Crystal, System, Functional, Interatomic distance R(Ta-N) for the bond cleaved during the reaction [Å], MBO(Ta–N) for the bond broken during the reaction, Interatomic distance R(H-O) for the bond cleaved during the reaction [Å], MBO(H–O) for the bond broken during the reaction, r_Ta–O (bond formed during the reaction) [Å], Mayer bond order of the new Ta–O bond made by the reaction
the product complex of the gas-phase protolysis Ta((CH3)3CN)(N(CH3)2)3 + H2O2 → Ta((CH3)3CN)(N(CH3)2)2(OOH) + HN(CH3)2, singlet, ωB97X-D3(BJ), 2.38, 0.34, 2.66, 0.00, 2.03, 1.09